tetragonal Li1 O3 Ti1 (P4mm); r2SCAN; DOS near E_F (about ±0.2 eV): 0.483 states/eV per atom
TiHfSe4 (P-3m1); PBEsol; DOS near E_F (about ±0.2 eV): 0.198 states/eV per atom
orthorhombic Nb1 O6 Pb2 Sb1 (Pmm2); PBEsol; DOS near E_F (about ±0.2 eV): 0.212 states/eV per atom
trigonal I2 Sn1 Sr1 (P-3m1); PBEsol; DOS near E_F (about ±0.2 eV): 0.729 states/eV per atom; ⟨v_F⟩: 3.721 10⁵ m/s